Calculated properties

Formula, Symmetry, System, Theory, Remark, Solution energy of Ga relative to bulk Ga [eV]
Ti₂AlC, P6₃/mmc, gallium at an interstitial site (Gaᵢ), r2SCAN, not checked against measurements, 0.24